Relaxed structures from a DFT study of Be on Si's site at the 30° Shockley partial in Si (Fd-3m)

They can include metastable forms and reference structures, such as a clean host or a free molecule. Learned potentials proposed many of the starting structures, and made any amorphous part.

The defect in the dipole's cell (BeSi575), relaxed in r2SCAN:
576
Lattice="20.5541 -18.8822 0.9265 19.5229 18.8822 -0.7957 0 0 15.3992" pbc="T T T"
Si 11.984 9.037 -0.314
Si 27.567 9.821 -0.265
Si 25.386 6.665 -0.178
Si 25.362 9.016 -0.185
Si 14.225 9.816 -0.197
Si 14.244 12.184 -0.172
Si 16.551 3.532 -0.085
Si 23.232 3.525 -0.076
Si 16.498 5.889 -0.149
Si 23.175 5.879 -0.127
Si 18.725 6.666 -0.123
Si 18.703 9.024 -0.136
Si 20.928 9.804 -0.134
Si 20.934 12.162 -0.104
Si 23.154 12.946 -0.132
Si 16.488 12.954 -0.11
Si 23.189 15.303 -0.065
Si 21.023 2.738 -0.049
Si 16.545 15.315 -0.036
Si 18.791 16.105 -0.016
Si 12.38 -0.411 0.141
Si 18.919 -0.399 0.08
Si 14.552 0.389 0.068
Si 21.125 0.383 0.057
Si 25.78 -2.757 0.238
Si 12.422 -2.78 0.267
Si 28.123 -6.658 0.399
Si 10.287 -6.036 0.436
Si 10.283 -3.727 0.436
Be 30.373 -3.445 0.353
Si 30.298 -5.701 0.541
Si 8.047 -6.728 0.555
Si 5.874 -2.775 0.67
Si 5.951 -0.393 0.848
Si 32.483 -2.722 0.882
Si 3.786 0.409 0.942
Si 39.55 -0.41 1.07
Si 37.357 0.396 1.127
Si 4.063 2.763 1.165
Si 6.331 3.53 1.244
Si 32.85 -0.402 1.301
Si 6.377 5.895 1.32
Si 33.121 3.606 1.437
Si 33.137 5.945 1.483
Si 8.625 6.651 1.52
Si 28.704 6.713 1.609
Si 28.688 9.053 1.632
Si 10.872 9.852 1.587
Si 9.185 -0.625 1.717
Si 10.949 2.695 1.681
Si 30.915 2.867 1.65
Si 13.133 5.883 1.682
Si 26.509 5.889 1.734
Si 15.351 9.033 1.739
Si 24.252 9.796 1.749
Si 24.358 2.738 1.846
Si 13.172 3.518 1.763
Si 26.558 3.533 1.78
Si 19.843 5.88 1.81
Si 15.365 6.67 1.761
Si 22.061 6.661 1.799
Si 22.036 9.015 1.787
Si 17.584 9.81 1.786
Si 24.251 12.146 1.775
Si 17.599 12.17 1.815
Si 19.83 12.951 1.83
Si 28.874 -0.429 1.909
Si 24.489 0.383 1.926
Si 17.681 2.744 1.862
Si 19.9 3.524 1.866
Si 19.88 15.31 1.903
Si 22.107 16.105 1.883
Si 15.598 -0.4 2.042
Si 22.282 -0.403 1.972
Si 11.245 0.368 2.038
Si 17.805 0.39 2.002
Si 17.964 -16.117 2.1
Si 20.189 -15.321 2.081
Si 20.186 -3.536 2.111
Si 15.726 -2.754 2.128
Si 22.405 -2.756 2.112
Si 20.241 -12.963 2.154
Si 15.824 -12.158 2.207
Si 22.47 -12.179 2.17
Si 15.824 -9.809 2.232
Si 22.489 -9.819 2.198
Si 18.04 -9.026 2.195
Si 24.721 -9.04 2.244
Si 18.019 -6.673 2.181
Si 24.718 -6.677 2.22
Si 13.571 -5.907 2.244
Si 20.237 -5.891 2.17
Si 13.528 -3.553 2.193
Si 26.965 -3.525 2.19
Si 29.219 -2.765 2.204
Si 11.388 -9.067 2.35
Si 26.95 -5.89 2.29
Si 9.168 -2.885 2.328
Si 30.907 0.607 2.258
Si 29.201 -9.848 2.4
Si 11.375 -6.728 2.372
Si 31.43 -6.65 2.433
Si 6.94 -5.959 2.499
Si 6.958 -3.619 2.545
Si 33.679 -5.894 2.668
Si 33.736 -3.524 2.715
Si 7.255 0.365 2.698
Si 36.005 -2.776 2.829
Si 2.716 -0.408 2.86
Si 0.524 0.398 2.914
Si 36.293 -0.422 3.046
Si 34.129 0.391 3.141
Si 7.477 2.706 3.152
Si 34.205 2.766 3.317
Si 32.031 6.713 3.426
Si 9.747 3.434 3.538
Si 29.799 3.709 3.541
Si 9.752 5.826 3.478
Si 29.791 6.019 3.543
Si 11.988 9.032 3.534
Si 11.986 6.651 3.583
Si 27.582 9.807 3.585
Si 14.317 2.738 3.729
Si 27.666 2.75 3.699
Si 16.492 5.885 3.701
Si 23.184 5.879 3.72
Si 18.719 6.665 3.728
Si 25.396 6.668 3.668
Si 18.702 9.024 3.712
Si 25.368 9.02 3.663
Si 14.225 9.817 3.654
Si 20.927 9.805 3.716
Si 14.242 12.188 3.673
Si 20.94 12.164 3.744
Si 23.163 12.948 3.716
Si 16.486 12.954 3.745
Si 27.726 0.373 3.812
Si 21.031 2.74 3.798
Si 16.543 3.527 3.767
Si 23.24 3.523 3.77
Si 16.546 15.314 3.824
Si 23.211 15.307 3.779
Si 18.785 16.105 3.844
Si 18.96 -0.396 3.917
Si 25.547 -0.41 3.891
Si 14.439 0.387 3.949
Si 21.166 0.386 3.894
Si 21.275 -16.116 3.999
Si 16.886 -15.312 4.049
Si 23.517 -15.322 4.023
Si 19.061 -2.751 4.025
Si 12.226 -0.428 4.047
Si 16.921 -12.957 4.115
Si 23.577 -12.962 4.098
Si 19.139 -12.171 4.088
Si 19.148 -9.814 4.117
Si 21.371 -9.033 4.12
Si 21.355 -6.676 4.103
Si 16.904 -5.892 4.107
Si 23.581 -5.9 4.129
Si 16.852 -3.539 4.052
Si 23.543 -3.544 4.054
Si 12.414 -2.775 4.124
Si 25.771 -2.757 4.081
Si 25.818 -12.187 4.162
Si 12.509 -9.836 4.246
Si 25.846 -9.819 4.183
Si 14.714 -9.03 4.167
Si 14.694 -6.68 4.157
Si 28.099 -6.656 4.244
Si 30.353 -3.453 4.246
Si 28.085 -9.037 4.299
Si 10.243 -5.917 4.293
Si 30.341 -5.842 4.348
Si 10.223 -3.555 4.3
Si 8.044 -6.727 4.407
Si 5.915 -2.793 4.512
Si 6.131 -0.431 4.636
Si 32.635 -2.742 4.659
Si 3.923 0.391 4.746
Si 30.942 0.607 4.714
Si 32.992 -0.41 5.033
Si 39.493 -0.409 4.96
Si 37.299 0.396 5.028
Si 4.083 2.755 5.004
Si 6.346 3.52 5.078
Si 6.385 5.889 5.161
Si 33.136 3.613 5.258
Si 33.142 5.949 5.329
Si 30.937 2.858 5.374
Si 8.63 6.648 5.365
Si 10.874 9.844 5.435
Si 10.921 2.681 5.546
Si 13.124 5.871 5.537
Si 28.701 6.716 5.506
Si 28.688 9.054 5.504
Si 13.157 3.502 5.619
Si 26.553 3.532 5.628
Si 26.506 5.889 5.587
Si 15.358 6.662 5.612
Si 22.062 6.661 5.644
Si 15.35 9.027 5.588
Si 22.035 9.015 5.635
Si 17.584 9.805 5.636
Si 24.251 9.794 5.598
Si 24.246 12.143 5.629
Si 28.996 -0.368 5.68
Si 17.685 2.746 5.708
Si 24.354 2.737 5.701
Si 19.902 3.526 5.712
Si 19.844 5.882 5.657
Si 17.603 12.165 5.663
Si 19.834 12.95 5.678
Si 19.892 15.308 5.748
Si 22.12 16.106 5.725
Si 15.633 -0.399 5.846
Si 22.26 -0.405 5.846
Si 17.83 0.392 5.822
Si 24.459 0.382 5.819
Si 20.182 -15.319 5.939
Si 17.956 -16.117 5.961
Si 20.238 -12.961 6.007
Si 22.467 -12.174 6.023
Si 22.489 -9.813 6.049
Si 18.04 -9.025 6.046
Si 18.016 -6.672 6.035
Si 20.234 -5.892 6.022
Si 13.534 -3.556 6.041
Si 20.183 -3.537 5.961
Si 26.932 -3.513 6.047
Si 15.732 -2.754 5.97
Si 22.402 -2.758 5.963
Si 11.089 0.349 5.988
Si 15.828 -12.155 6.053
Si 15.825 -9.806 6.083
Si 24.723 -9.034 6.096
Si 24.72 -6.67 6.069
Si 13.576 -5.909 6.087
Si 26.956 -5.882 6.143
Si 29.17 -2.699 6.116
Si 11.388 -9.07 6.176
Si 11.378 -6.732 6.173
Si 29.201 -9.851 6.251
Si 31.443 -6.655 6.32
Si 9.141 -2.874 6.305
Si 6.933 -5.961 6.355
Si 6.939 -3.623 6.425
Si 33.689 -5.899 6.527
Si 33.729 -3.53 6.607
Si 35.991 -2.767 6.683
Si 2.778 -0.407 6.658
Si 0.584 0.398 6.726
Si 7.09 0.394 6.651
Si 36.153 -0.402 6.938
Si 9.141 -0.622 6.961
Si 33.943 0.418 7.049
Si 7.447 2.724 7.022
Si 34.159 2.78 7.171
Si 9.744 5.832 7.333
Si 32.032 6.715 7.275
Si 9.731 3.443 7.394
Si 29.857 3.54 7.379
Si 29.834 5.901 7.387
Si 11.981 6.653 7.434
Si 11.987 9.034 7.388
Si 27.567 9.821 7.434
Si 27.667 2.758 7.549
Si 25.386 6.663 7.518
Si 25.363 9.015 7.511
Si 14.228 9.812 7.505
Si 14.25 12.18 7.528
Si 27.859 0.411 7.623
Si 14.331 2.739 7.576
Si 21.023 2.738 7.648
Si 16.551 3.533 7.616
Si 23.232 3.523 7.62
Si 16.497 5.891 7.551
Si 23.175 5.878 7.57
Si 18.724 6.667 7.578
Si 18.702 9.025 7.565
Si 20.927 9.804 7.567
Si 20.933 12.162 7.597
Si 23.153 12.946 7.569
Si 16.493 12.952 7.591
Si 23.19 15.303 7.636
Si 25.645 -0.4 7.72
Si 16.553 15.312 7.665
Si 18.797 16.105 7.686
Si 21.29 -16.116 7.843
Si 12.38 -0.411 7.84
Si 18.919 -0.398 7.776
Si 14.552 0.39 7.769
Si 21.125 0.383 7.753
Si 16.861 -15.319 7.903
Si 23.529 -15.324 7.863
Si 23.583 -12.964 7.942
Si 19.132 -12.175 7.94
Si 16.844 -3.537 7.903
Si 23.54 -3.536 7.905
Si 19.053 -2.752 7.875
Si 25.767 -2.751 7.941
Si 16.91 -12.961 7.967
Si 25.824 -12.192 8.007
Si 19.148 -9.816 7.967
Si 25.846 -9.822 8.031
Si 14.708 -9.034 8.018
Si 21.372 -9.033 7.971
Si 14.684 -6.683 8.01
Si 21.359 -6.674 7.952
Si 16.895 -5.891 7.958
Si 23.586 -5.895 7.979
Si 12.422 -2.779 7.966
Si 12.495 -9.821 8.097
Si 28.09 -6.658 8.102
Si 10.287 -6.036 8.136
Si 10.283 -3.727 8.135
Si 30.33 -3.444 8.136
Si 28.085 -9.039 8.15
Si 30.324 -5.834 8.212
Si 8.047 -6.729 8.254
Si 5.874 -2.774 8.371
Si 32.599 -2.72 8.536
Si 5.952 -0.393 8.548
Si 3.787 0.409 8.642
Si 39.551 -0.409 8.77
Si 37.358 0.395 8.825
Si 4.064 2.764 8.865
Si 6.332 3.531 8.944
Si 32.824 -0.379 8.989
Si 6.377 5.896 9.021
Si 33.118 3.605 9.138
Si 33.136 5.944 9.183
Si 8.625 6.65 9.221
Si 28.703 6.714 9.308
Si 28.689 9.053 9.331
Si 10.871 9.848 9.289
Si 9.185 -0.625 9.417
Si 10.949 2.695 9.381
Si 30.91 2.868 9.352
Si 13.132 5.885 9.385
Si 26.507 5.893 9.432
Si 15.349 9.035 9.444
Si 24.253 9.794 9.448
Si 24.355 2.74 9.544
Si 13.172 3.519 9.465
Si 26.553 3.54 9.479
Si 19.843 5.879 9.51
Si 15.364 6.671 9.463
Si 22.062 6.659 9.498
Si 22.037 9.013 9.486
Si 17.583 9.81 9.489
Si 24.251 12.144 9.474
Si 17.596 12.171 9.521
Si 19.828 12.952 9.533
Si 28.835 -0.381 9.634
Si 24.482 0.386 9.629
Si 17.682 2.743 9.561
Si 19.9 3.523 9.565
Si 19.879 15.309 9.606
Si 22.107 16.105 9.585
Si 15.6 -0.399 9.741
Si 22.277 -0.402 9.669
Si 11.245 0.368 9.738
Si 17.806 0.39 9.702
Si 17.964 -16.117 9.8
Si 20.189 -15.32 9.781
Si 20.182 -3.536 9.808
Si 15.728 -2.754 9.828
Si 22.399 -2.756 9.811
Si 20.241 -12.962 9.853
Si 15.823 -12.159 9.907
Si 22.47 -12.179 9.869
Si 15.823 -9.809 9.932
Si 22.489 -9.818 9.898
Si 18.039 -9.026 9.894
Si 24.721 -9.039 9.946
Si 18.019 -6.673 9.88
Si 24.713 -6.676 9.922
Si 13.571 -5.906 9.944
Si 20.236 -5.891 9.87
Si 13.528 -3.552 9.892
Si 26.907 -3.525 9.909
Si 11.388 -9.066 10.05
Si 26.944 -5.889 10.003
Si 9.168 -2.885 10.028
Si 29.13 -2.706 10.001
Si 30.893 0.61 9.968
Si 29.198 -9.848 10.106
Si 11.375 -6.728 10.071
Si 31.441 -6.649 10.18
Si 6.94 -5.959 10.199
Si 6.959 -3.62 10.245
Si 33.691 -5.902 10.374
Si 7.255 0.365 10.398
Si 33.732 -3.537 10.454
Si 36.004 -2.775 10.524
Si 2.716 -0.408 10.56
Si 0.525 0.398 10.614
Si 36.289 -0.421 10.744
Si 34.12 0.376 10.844
Si 7.476 2.706 10.852
Si 34.2 2.759 11.014
Si 32.029 6.714 11.127
Si 9.747 3.434 11.238
Si 29.795 3.711 11.244
Si 9.751 5.827 11.179
Si 29.79 6.02 11.244
Si 11.983 9.041 11.244
Si 11.983 6.656 11.284
Si 27.582 9.807 11.284
Si 14.318 2.737 11.429
Si 27.655 2.766 11.404
Si 16.493 5.884 11.402
Si 23.185 5.878 11.42
Si 18.72 6.664 11.428
Si 25.396 6.668 11.368
Si 18.703 9.023 11.413
Si 25.369 9.019 11.363
Si 14.221 9.821 11.36
Si 20.928 9.804 11.415
Si 14.233 12.193 11.394
Si 20.94 12.163 11.444
Si 23.163 12.947 11.416
Si 27.698 0.402 11.531
Si 21.031 2.739 11.498
Si 16.545 3.525 11.467
Si 23.24 3.523 11.471
Si 16.48 12.957 11.451
Si 16.531 15.316 11.531
Si 23.211 15.306 11.48
Si 18.777 16.106 11.545
Si 18.961 -0.397 11.617
Si 25.529 -0.404 11.599
Si 14.44 0.386 11.649
Si 21.167 0.385 11.596
Si 21.275 -16.116 11.699
Si 16.882 -15.317 11.748
Si 23.517 -15.322 11.723
Si 19.061 -2.751 11.726
Si 12.227 -0.428 11.747
Si 16.919 -12.96 11.814
Si 23.577 -12.962 11.798
Si 19.137 -12.173 11.787
Si 19.147 -9.816 11.816
Si 21.371 -9.034 11.82
Si 21.355 -6.676 11.804
Si 16.905 -5.892 11.806
Si 23.581 -5.898 11.833
Si 16.852 -3.539 11.752
Si 23.529 -3.542 11.757
Si 12.415 -2.775 11.824
Si 25.747 -2.751 11.802
Si 25.818 -12.186 11.863
Si 12.51 -9.835 11.946
Si 25.845 -9.818 11.885
Si 14.714 -9.03 11.866
Si 14.694 -6.68 11.857
Si 28.083 -9.034 12.004
Si 28.093 -6.653 11.958
Si 10.244 -5.917 11.993
Si 10.224 -3.555 11.999
Si 30.314 -3.429 12.011
Si 8.044 -6.728 12.106
Si 30.326 -5.82 12.076
Si 5.915 -2.794 12.212
Si 6.131 -0.431 12.336
Si 32.609 -2.741 12.381
Si 3.922 0.391 12.446
Si 30.925 0.598 12.425
Si 32.982 -0.411 12.742
Si 39.492 -0.409 12.658
Si 37.297 0.394 12.728
Si 4.083 2.755 12.704
Si 6.345 3.52 12.777
Si 6.384 5.888 12.862
Si 33.133 3.607 12.958
Si 33.141 5.946 13.027
Si 30.934 2.853 13.074
Si 8.629 6.649 13.065
Si 10.863 9.865 13.142
Si 10.921 2.681 13.246
Si 13.124 5.872 13.236
Si 28.7 6.717 13.207
Si 28.689 9.055 13.205
Si 13.157 3.502 13.318
Si 26.549 3.54 13.335
Si 26.503 5.893 13.292
Si 15.358 6.662 13.311
Si 22.063 6.66 13.344
Si 15.349 9.027 13.29
Si 22.036 9.013 13.335
Si 17.584 9.805 13.335
Si 24.252 9.793 13.298
Si 24.247 12.143 13.329
Si 28.975 -0.402 13.361
Si 17.686 2.744 13.408
Si 24.351 2.739 13.405
Si 19.903 3.525 13.413
Si 19.845 5.88 13.357
Si 17.602 12.166 13.365
Si 19.833 12.949 13.377
Si 19.888 15.308 13.446
Si 22.118 16.106 13.423
Si 15.634 -0.4 13.546
Si 17.831 0.391 13.523
Si 24.455 0.385 13.527
Si 20.181 -15.319 13.638
Si 22.257 -0.404 13.551
Si 17.954 -16.118 13.659
Si 20.237 -12.961 13.706
Si 22.466 -12.173 13.722
Si 22.49 -9.813 13.749
Si 18.04 -9.026 13.746
Si 18.017 -6.673 13.734
Si 20.234 -5.892 13.723
Si 13.535 -3.556 13.741
Si 20.182 -3.537 13.664
Si 26.954 -3.494 13.739
Si 15.733 -2.755 13.67
Si 22.399 -2.757 13.668
Si 11.089 0.348 13.688
Si 15.827 -12.157 13.753
Si 15.825 -9.807 13.782
Si 24.723 -9.031 13.798
Si 24.727 -6.666 13.771
Si 13.576 -5.91 13.786
Si 11.389 -9.07 13.875
Si 11.379 -6.732 13.873
Si 26.959 -5.866 13.858
Si 29.188 -2.698 13.935
Si 29.199 -9.85 13.955
Si 9.141 -2.875 14.005
Si 31.409 -6.629 14.064
Si 6.934 -5.962 14.054
Si 6.94 -3.624 14.124
Si 33.661 -5.882 14.242
Si 33.682 -3.513 14.354
Si 35.964 -2.766 14.389
Si 2.777 -0.407 14.357
Si 0.582 0.397 14.425
Si 7.09 0.394 14.35
Si 36.153 -0.404 14.638
Si 9.14 -0.622 14.66
Si 7.447 2.724 14.722
Si 33.942 0.416 14.758
Si 34.16 2.777 14.869
Si 9.744 5.832 15.032
Si 32.033 6.713 14.974
Si 9.731 3.443 15.094
Si 29.856 3.539 15.079
Si 29.834 5.901 15.087
Si 11.981 6.655 15.132
Si 27.669 2.75 15.249
Si 27.871 0.401 15.319
Si 14.331 2.737 15.275
Si 25.654 -0.406 15.422
Si 21.288 -16.117 15.542
Si 16.861 -15.319 15.602
Si 23.527 -15.325 15.563
Si 23.581 -12.966 15.641
Si 19.132 -12.174 15.639
Si 16.844 -3.537 15.604
Si 23.548 -3.535 15.608
Si 19.053 -2.752 15.577
Si 16.911 -12.961 15.666
Si 25.821 -12.195 15.707
Si 19.148 -9.816 15.666
Si 25.846 -9.827 15.73
Si 14.708 -9.034 15.717
Si 21.372 -9.032 15.67
Si 14.684 -6.684 15.71
Si 21.36 -6.674 15.652
Si 16.895 -5.892 15.658
Si 23.587 -5.893 15.679
Si 12.495 -9.822 15.796
Si 28.077 -9.035 15.85
